Computed values

Within OFR2, magnesium ruthenium iron phosphide (MgRuFeP2) (I-4m2) is found to have a DOS near EF (about ±0.4 eV) of 0.530 states/eV per atom.